{"compound": "Sr₂Ca₄La(112̄0)", "space_group": "P3m1", "system": "film 9.7 angstroms in thickness", "method": "HSE06", "remark": "doubtful: it includes the strain energy of another functional's geometry", "surface energy [J/m²]": 0.5}
{"compound": "TiV2NbO8", "space_group": "Pm", "method": "r2SCAN", "density of states within about 0.4 eV of the Fermi level [states/eV per atom]": 0.265, "spin polarisation near the Fermi level [%]": 69.42, "largest spin moment on one atom [μB]": 1.149}
{"compound": "Cu₂ZrS₃", "space_group": "P2₁/m", "method": "MACE-MPA-0+D3(BJ) (machine-learned potential)", "lowest optical phonon at the zone centre (negative if imaginary) [cm⁻¹]": 64.31}
{"compound": "GaPOS3", "space_group": "P1", "method": "mTASK", "calculated widest gap near the Fermi level [eV]": 4.416, "calculated gap between filled and empty levels [eV]": 4.416}
{"compound": "ordered Mg₀.₅Zn₀.₅Sc", "space_group": "P4mm", "system": "neutral vacancy on the Zn sublattice, supercell of 32 atoms", "method": "r2SCAN", "mean outward shift of the defect site's first shell of neighbours [Å]": -0.004, "largest shift of a host atom [Å]": 0.073}
{"compound": "Ca₄Zn₂N₂BiSb", "space_group": "Pm", "method": "HSE06", "calculated band gap [eV]": 0.7}
{"compound": "Ba₃Sc₂TaO₉", "space_group": "P3̄m1", "system": "neutral Ta self-interstitial, supercell of 30 atoms", "method": "MS-PBEl", "density of states within about 0.4 eV of the Fermi level [states/eV per atom]": 0.116}
{"compound": "Cd₂HgSeTe₂(010)", "space_group": "Cmc2₁", "system": "film 7.8 angstroms in thickness", "method": "TM", "electron affinity [eV]": 4.1}